Computed values

Formula	Symmetry	Case	measured	Functional	Remark	Result
InLu₃Pt₂Y₂	I4cm	-	-	r2SCAN	-	net magnetic moment 0.1 μB per atom
LiBiCr2O8	C2	-	-	HSE06	-	theoretical least direct gap 3.36 eV
AlGeNaO₄	Pc	-	-	r2SCAN	-	formation energy -2.4 eV per atom
ordered Ga₀.₈Al₀.₂As	Cmc2₁	-	Ga0.8Al0.2As (alloy, F-43m): band gap 1.7 eV (film, host layers of quantum well solar cell)	HSE06	-	theoretical band gap 1.8 eV
B₆Fe₂Pr₅	R3̄m	-	-	r2SCAN	4f moments left out	largest atomic moment 1.82 μB; magnetisation 0.00 T; size of the spin polarisation at Fermi level 0.0 %; lead of parallel spins over the best other order -42 meV per magnetic atom
perovskite F₃KZn	Pm3̄m	-	-	HSE06	-	theoretical least direct gap 8.07 eV
delafossite CuO₂Y	R3̄m	(011̄2) face	-	r²SCAN+rVV10	-	ionization potential 4.6 eV
ordered K₀.₄Na₁.₆O	I4/m	-	-	r2SCAN	-	volume 15 Å³ per atom
B₂Nb₂Os	P4/mnc	(101) face	-	r2SCAN	-	surface energy 2.7 J/m²
RbCoS2	R-3m	-	-	r²SCAN+rVV10	-	volume 19 Å³ per atom
AlAu₂Hf	Fm3̄m	(111) face	-	r²SCAN+rVV10	-	work function 4.7 eV
F₈HfPb	Amm2	(100) face	-	r²SCAN+rVV10	-	semilocal ionisation energy 11.62 eV; semilocal electron affinity 9.25 eV